beryllium mercury sulfide (BeHgS2) (No. 115) by GGA-PBEsol (remark: doubtful: the cell and its end members may not have kept one structure) => energy relative to the composition-weighted average of BeS and HgS in their F-43m forms 81.38 meV per atom